Calculated properties

HSE06 gives cubic Re2WSi (space group Fm-3m, cubic) a density of 17.14 g cm⁻³ and a ΔE vs. competing phases of 138 meV/atom.